formula	symmetry	system	theory	result
C-type Y2O3	-	pair made of fluorine substituting for oxygen and an yttrium vacancy defect (FO–VY)	HSE06	binding energy (positive if they attract) (F_O(+1) + v_Y(-3) → F_O–v_Y(-2)) 1.49 eV
wurtzite GaN	P63mc	B on Ga's site next to C on Ga's site	r2SCAN	binding energy (positive if they attract) (B_Ga(0) + C_Ga(+2) → B_Ga–C_Ga(+2)) 0.98 eV; binding energy (positive if they attract) (B_Ga(0) + C_Ga(+1) → B_Ga–C_Ga(+1)) 0.62 eV